DFT results

Ba2(CN2)Cl2 (C2/m) was studied in r²SCAN+rVV10, where its mean force-constant self-term for Ba equals 89 N/m, its mean force-constant self-term for C equals 843 N/m, its mean force-constant self-term for N equals 463 N/m and its mean force-constant self-term for Cl equals 44 N/m.
MgRh2RuO6 (R3, #146) was studied in r²SCAN, where its mean force-constant self-term for Mg equals 169 N/m, its mean force-constant self-term for Rh equals 435 N/m, its mean force-constant self-term for Ru equals 454 N/m and its mean force-constant self-term for O equals 232 N/m.
Within r²SCAN+U, La2NiCoO6 (R-3, #148) is found to have a mean force-constant self-term for La of 167 N/m, a mean force-constant self-term for Ni of 249 N/m, a mean force-constant self-term for Co of 457 N/m and a mean force-constant self-term for O of 156 N/m.
Within r²SCAN, half-Heusler LuPtSb is found to have a mean force-constant self-term for Lu of 156 N/m, a mean force-constant self-term for Pt of 127 N/m and a mean force-constant self-term for Sb of 144 N/m.